Computed values

Calculations on hexagonal BN(0001) on top of cubic CsAu(110) with r2SCAN+rVV10 yield an interfacial work of separation of 0.328 J/m2, a d_min (film–substrate) of 3.44 Å and an interface dipole of -0.0317 eV.
Calculations on 1L-ZrS2/1L-MgAl2S4 with r2SCAN+rVV10 with HSE06 band edges yield a conduction band discontinuity ΔE_c (positive if higher in ZrS2) of -2.08 eV.
Calculations on orthorhombic SrZrO3(010) on top of orthorhombic SrSnO3(010) with r2SCAN+rVV10 yield an interfacial work of separation of 3.17 J/m2, a d_min (film–substrate) of 2.05 Å and an interface dipole of -1.97 eV.
Calculations on SiGe (Ge fraction 0.90625)/GaAs grown on GaAs(110) with HSE06 + spin-orbit coupling (remark: this method failed a lab check: barrier for electrons) yield a conduction band discontinuity ΔE_c (positive if higher in GaAs) of 0.0265 eV.
Calculations on the amorphous HfSiO4/Zr interface with DFT-r2SCAN (remark: a learned potential made the glass; this method failed a lab check: effective work function on HfO₂) yield an effective work function (EWF) of 4.00 eV.
With r2SCAN+rVV10 with HSE06 band edges, we obtain for the W(100)–monolayer PtTe2 interface (remark: the sheet didn't stay whole; this method failed a lab check: a barrier's change between two contacts, against spectra) an n-type barrier height of 1.26 eV and a p-type barrier height of -0.605 eV.
With r2SCAN+rVV10, we obtain for orthorhombic perovskite NaMgF3(010) on top of orthorhombic BaCO3(101) an interfacial work of separation of 0.795 J/m2, a d_min (film–substrate) of 2.07 Å and an interface dipole of 0.872 eV.
With a dielectric-dependent hybrid + spin-orbit coupling, we obtain for PbZr0.25Ti0.75O3/CaSnO3 grown on Ba0.5Pb0.5TiO3(001) a valence band discontinuity ΔE_v (positive if higher in PbZr0.25Ti0.75O3) of 1.77 eV, a calculated E_g(PbZr0.25Ti0.75O3) of 2.49 eV and a calculated E_g(CaSnO3) of 4.94 eV.